Crystal; Space group; System; Theory; Remark; Result
BiCa4Te2Br; I4/mmm; Se incorporated on the Te sublattice, 1 in 10; r2SCAN+D4; -; substitution energy -0.64 eV
HfIn2SiO7; Cm; -; SevenNet-l3i5+D3(BJ) (machine-learned potential); without LO-TO splitting; highest phonon wavenumber at q = 0 (without LO–TO splitting) 1009 1/cm
AgPd12Hf3; P4/mmm; neutral antisite Ag on the Hf sublattice (site 1 of 2), 32-atom cell; r2SCAN; -; "average outward relaxation of the first-neighbor shell around the defect 0.022 Å; maximum host-atom displacement Δr_max 0.088 Å"
Zn4Pt2La3; C2/m; -; r2SCAN; -; average DOS within approximately ±0.4 eV of the Fermi level 0.698 states/eV per atom
SnAgAu4; -; (010) thin film, about 13 Å thick (on the ordered crystal's own axes), with Co for the outermost Au; HSE06; -; magnetization M 0.44 Bohr magnetons per atom
Ga7AlP4As4; R3m; neutral As-on-P antisite (site 2 of 4), 48-atom cell; r2SCAN; -; "calculated widest DOS gap near the Fermi level EF 1.527 eV; calculated energy gap between occupied and unoccupied states 1.527 eV"
Ti4LaBa3O12; P4/mmm; Hf incorporated on the Ba sublattice (site 2 of 3), 1 in 6; r2SCAN; -; "unit-cell parameter a 5.629 Å; cell length c 7.945 Å; relative change in volume per atom -0.030 %"
Ag2HgSnS2Se2; Fmm2; -; r2SCAN; -; "unit-cell parameter a 8.227 Å; b-axis length 8.456 Å; cell length c 12.14 Å"
BiSc5Te4; Immm; -; EV93; -; average DOS within approximately ±0.2 eV of the Fermi level 0.697 states/eV per atom
(010)-oriented Ag2Ba4N surface; P21/m; 3.8 Å film; r2SCAN; doubtful: the cells may differ in a second way, such as a distortion that only some of them made, so their differences needn't come from the stated change; average DOS within approximately ±0.2 eV of the Fermi level 1.071 states/eV per atom
In2ZnSe2S2; Cmm2; -; BLYP; doubtful: it includes the strain energy of another functional's geometry; enthalpy of formation -0.60 eV atom⁻¹
AlInCd3O6; R3m; neutral vacant O site (site 6 of 6), 33-atom cell; r2SCAN0; -; "calculated widest DOS gap near the Fermi level EF 2.025 eV; calculated energy gap between occupied and unoccupied states 2.025 eV"